DFT results

r2SCAN+D3(BJ) run on Pt2 Se6 Ti1 (space group P3̄m1), under 8 GPa pressure finished: lattice parameter a = 3.617 Å, unit cell dimension c = 15.03 Å, volumetric mass density = 8.893 g cm⁻³, mean nearest-neighbor separation = 2.493 Å, d_min(Se–first shell) = 2.465 Å, maximum first-shell bond length around selenium = 2.543 Å
PET-OMat-S (machine-learned potential) run on As1 In4 Sb3 (space group Pmm2) finished: atomic volume = 34.7 Å^3/atom
MACE-MPA-0 (machine-learned potential) run on Ag2 Pd1 Ti1 (space group Pmmn) finished: minimum optical phonon frequency ω_min at the Γ point (imaginary modes negative) = 63.81 1/cm
PBEsol run on Al1 Ga1 N2 (space group P4/mmm), biaxial ε_∥ = +1%, (100) plane finished: energy difference ΔE with respect to the unstrained lattice = 2.990 meV/atom, average in-plane stress (tensile positive) = 5.846 GPa
PBEsol run on Au3 K1 S2 (space group P3̄m1) finished: elastic Debye temperature θ_D = 101.7 K
optB86b-vdW run on ScHfZr2 (space group Cmmm) finished: DOS within ~0.2 eV of E_F = 1.453 states/eV per atom, average band velocity magnitude at E_F = 3.542 10⁵ m/s
r2SCAN run on Ga1 In1 O4 Zn1 (space group R3m), uniaxial [0001] strain of -1% finished: minimum optical phonon frequency ω_min at the Γ point (imaginary modes negative) = 90.52 1/cm, isotropic average of the lattice thermal conductivity tensor at 300 K = 21.94 W m-1 K-1, 300 K lattice thermal conductivity (LTC) transverse to the c axis = 24.27 W m-1 K-1, average κ_L at 300 K (isotopically pure) = 22.40 W m-1 K-1
PET-MAD-S 1.6 (machine-learned potential) run on Ag1 Cd1 Ge1 Na1 Se4 (space group I4̄), uniaxial [100] strain of +1% (remark: without LO-TO splitting) finished: highest Γ-point phonon frequency = 265 1/cm
LDA run on Bi2 O2 S1 (space group Pnnm), uniaxial [001] strain of +1% (remark: doubtful; without LO-TO splitting) finished: highest Γ-point phonon frequency = 534 1/cm
SevenNet-0 (machine-learned potential) run on Ag1 In2 Sn1 Sr1 (space group I4mm) (remark: without LO-TO splitting) finished: highest Γ-point phonon frequency = 146 1/cm
r2SCAN run on Hg1 Mg1 P4 Si2 (space group I4̄) finished: atomic volume = 21.0 Å^3/atom
r2SCAN run on As1 Li1 Rh1 Sc1 (space group F4̄3m) finished: ΔH_f = -0.93 eV/atom
r2SCAN run on Ge5 N8 Zr1 (space group R3̄m) (remark: doubtful: two programs disagree under PBEsol) finished: ΔH_f = -0.20 eV/atom
r2SCAN run on Fe1 Ga2 Te4 (space group P4̄2m), uniaxial strain ∥ [001]: -3.6%, transverse dimensions constant (remark: not the ground state) finished: mean nearest-neighbor separation = 2.611 Å, d_min(Ga–first shell) = 2.633 Å, maximum first-shell bond length around gallium = 2.633 Å
MACE-MPA-0 (machine-learned potential) run on Mo5 Rh2 Ta1 (space group P4̄m2) finished: atomic volume = 15.7 Å^3/atom
HSE06+D3(BJ) run on Cd1 O4 Sn3 (space group Amm2), biaxial ε_∥ = -1%, (001) plane finished: minimum optical phonon frequency ω_min at the Γ point (imaginary modes negative) = 76.64 1/cm